Calculated properties

formula & functional & remark & ΔE‡ from the separately adsorbed reactants [eV] \\
\hline
the reaction CH3N(C)CH3* + O* → CH3N(C)CH2* + OH* on Ru(0001) & r²SCAN+rVV10//rev-vdW-DF2 & the same calculation in rev-vdW-DF2 missed its lab check & 1.91 \\
reaction Mo((CH3)3CN)2Cl2* + SiH3* → Mo((CH3)3CN)2Cl* + SiH3Cl* on Mo(110) & RPBE//rev-vdW-DF2 & only an estimate, as no saddle converged & 1.28 \\